DFT results

formula & space group & system & method & remark & result \\
\hline
Ti2Cr2C3N & R-3m & neutral Ti vacancy, 32-atom cell & HSEsol & - & M$_{tot}$ per cell 14.22 μB; maximum spin magnetic moment on a single atom 2.150 μB \\
TcSi & P213 & neutral Tc vacancy, 32-atom cell, Tc-rich & HSE06 & doubtful: it includes the strain energy of another functional's geometry & formation energy 2.58 eV \\
monoclinic CrCu$_2$Na$_2$Te$_4$ & No. 12 & - & PBEsol & - & V/N 23.5 A^3/atom \\
rhombohedral Cu$_3$Na$_2$FrP$_2$ & No. 166 & - & PET-MAD-S 1.6 (machine-learned potential) & - & polycrystalline shear modulus in the Voigt-Reuss-Hill approximation 16.45 GPa; VRH Young's modulus 41.98 GPa; elastic stiffness coefficient c$_{11}$ 55.35 GPa; elastic stiffness coefficient c$_{12}$ 18.82 GPa; elastic stiffness coefficient c$_{13}$ 15.81 GPa; elastic stiffness coefficient c$_{33}$ 70.16 GPa \\
monoclinic Ga$_4$In$_8$Sb$_5$P$_7$ & No. 5 & - & r2SCAN+rVV10 & - & m$_e$* 0.05 m_e \\
Sc4HfAl2 & R-3m & (10-11) surface, 8.2 Å film & MS0 & - & electron work function 2.87 eV \\
orthorhombic Cu$_2$Pb$_3$SrO$_4$F$_4$ & No. 38 & - & r2SCAN & - & V/N 14.9 A^3/atom \\
hexagonal Cr$_3$Hf$_2$Si & No. 194 & substitutional La impurity at the Hf site (La$_{Hf}$), 1 of 12 replaced & optB88-vdW & doubtful: it includes the strain energy of another functional's geometry & ΔE$_{sub}$ 2.68 eV \\
monoclinic Ta$_4$Zr$_3$C$_7$ & No. 12 & - & HSE06 & - & density of states N(E) averaged over approximately E$_F$ ± 0.4 eV 0.213 states/eV per atom \\
orthorhombic AlGa$_3$PAs$_3$ & No. 25 & substitutional Zn impurity at the Al site (Zn$_{Al}$), 1 of 4 replaced & HSE06 & - & calculated widest DOS gap near the Fermi level E$_F$ 1.827 eV; calculated HOMO-LUMO gap 0.000 eV \\
tetragonal Zn$_4$Ag$_3$Rh & No. 123 & neutral Zn vacancy defect (v$_{Zn}$) (next to 8 Ag and 6 Zn), 32-atom cell, μ$_i$ = μ$_i$(pure element) & HSE06 & doubtful: it includes the strain energy of another functional's geometry & formation energy 0.65 eV \\
(100)-oriented tetragonal AuPd$_2$Y$_2$ surface & No. 127 & 3.7 Å thick film & LDA & doubtful & density of states N(E) averaged over approximately E$_F$ ± 0.2 eV 1.015 states/eV per atom \\
orthorhombic RuIrSr$_4$O$_8$ & No. 65 & - & HISS & doubtful: it includes the strain energy of another functional's geometry & excess enthalpy over a mechanical mixture of I4/mmm Sr$_2$RuO$_4$ and I4/mmm Sr$_2$IrO$_4$ -92.39 meV/atom \\
NbRhAu & I4mm & (110) surface, 4.7 Å film & LDA & - & electron work function 5.06 eV \\
monoclinic As$_4$Se$_3$SBr$_4$ & No. 8 & - & BEEF-vdW & - & formation energy from the elements -0.37 eV atom⁻¹ \\
triclinic ZrCaSiGeO$_7$ & No. 1 & - & WC & doubtful: it includes the strain energy of another functional's geometry & formation energy from the elements -2.82 eV atom⁻¹ \\